Computed values

Formula  Symmetry  Functional  Result
tetragonal Co1 Ga1 Mg2 Sr1  P4/mmm  r2SCAN+SOC  μ$_{orb}$ of Co (spins ∥ a) 0.064 μ_B
tetragonal Co1 Mg1 Rh2  P4/mmm  r2SCAN+SOC  orbital moment μ$_{L}$ of Rh for spins parallel to the c axis 0.074 μ_B; μ$_{orb}$ of Co (spins ∥ a) 0.074 μ_B; μ$_{orb}$ of Rh (spins ∥ a) 0.066 μ_B
tetragonal Al1 C1 Co2 Fe1  P4/mmm  r2SCAN+SOC  orbital moment μ$_{L}$ of Co for spins parallel to the c axis 0.017 μ_B; orbital magnetic moment of iron with spins along [1 −1 0] 0.026 μ_B
CuMnTe2  P-4m2  r2SCAN+SOC  orbital moment μ$_{L}$ of Mn for spins parallel to the c axis 0.040 μ_B; orbital moment μ$_{L}$ of Te for spins parallel to the c axis 0.033 μ_B; orbital magnetic moment of manganese with spins along [110] 0.039 μ_B; orbital magnetic moment of tellurium with spins along [110] 0.032 μ_B
tetragonal In1 Mn1 N1 Ni2  P4/mmm  r2SCAN+SOC  orbital moment μ$_{L}$ of Mn for spins parallel to the c axis 0.018 μ_B; μ$_{orb}$ of Mn (spins ∥ a) -0.008 μ_B
tetragonal C1 Co2 Ni1 Sc1  P4/mmm  r2SCAN+SOC  orbital moment μ$_{L}$ of Sc for spins parallel to the c axis -0.008 μ_B; orbital moment μ$_{L}$ of Co for spins parallel to the c axis 0.030 μ_B; μ$_{orb}$ of Sc (spins ∥ a) -0.010 μ_B
tetragonal Ga1 Mn1  I4$_{1}$/amd  r2SCAN+SOC  orbital moment μ$_{L}$ of Mn for spins parallel to the c axis 0.012 μ_B; orbital moment μ$_{L}$ of Ga for spins parallel to the c axis -0.003 μ_B; μ$_{orb}$ of Mn (spins ∥ a) 0.011 μ_B; μ$_{orb}$ of Ga (spins ∥ a) -0.001 μ_B
tetragonal Cr8 Rh1  I4/mmm  r2SCAN+SOC  orbital moment μ$_{L}$ of Rh for spins parallel to the c axis -0.011 μ_B
tetragonal Co1 Cr2 Ir1  I4/mmm  r2SCAN+SOC  μ$_{orb}$ of Ir (spins ∥ a) 0.051 μ_B; orbital moment μ$_{L}$ of Cr for b-axis magnetisation 0.021 μ_B; orbital moment μ$_{L}$ of Co for b-axis magnetisation 0.054 μ_B; orbital moment μ$_{L}$ of Ir for b-axis magnetisation 0.018 μ_B
CuCrSe2  R3m  r2SCAN+SOC  orbital moment μ$_{L}$ of Cr for spins parallel to the c axis 0.001 μ_B; μ$_{orb}$ of Cr (spins ∥ a) -0.003 μ_B
FeNiGaAl  Pmmm  r2SCAN+SOC  orbital moment μ$_{L}$ of Fe for b-axis magnetisation 0.039 μ_B; orbital moment μ$_{L}$ of Fe for spins parallel to the c axis 0.048 μ_B
orthorhombic Cr2 Mn1 Si6  C222  r2SCAN+SOC  orbital moment of Cr with magnetisation in the [1 −0.87 0] direction -0.005 μ_B; orbital moment of Mn with magnetisation in the [1 −0.87 0] direction 0.001 μ_B; orbital moment μ$_{L}$ of Mn for spins parallel to the c axis 0.003 μ_B